Simulation summary

calcite-type BGaO3 [R-3c] was studied in DFT (PBEsol), where its theoretical Eg equals 4.1 eV. Within PBE+D3, scheelite-type BaO4W [I41/a] is found to have a theoretical Eg of 4.7 eV. Within HSE06, corrected for spin-orbit coupling, rhombohedral BiTe2Tl [R-3m] is found to have a theoretical Eg of 0.0 eV. orthorhombic AsS4Tl3 [Pnma] was studied in LAK, where its theoretical Eg equals 2.4 eV. As measured, it has a band gap of 1.8 eV.